First-principles data

BeTe₂Zn in Pm, Pm order with 58% unlike pairs; LDA (VWN) (remark: doubtful: it includes the strain energy of another functional's geometry); E − E(Pna21 ordering): 9.471 meV/atom
CdHgS₂ in Cm; Stillinger-Weber (force field); E − E(Pna21 ordering): 0.050 meV/atom
AgInTe2 in Pmc21; HSE06 hybrid DFT (remark: doubtful: it includes the strain energy of another functional's geometry); E − E(Pna21 ordering): 4.738 meV/atom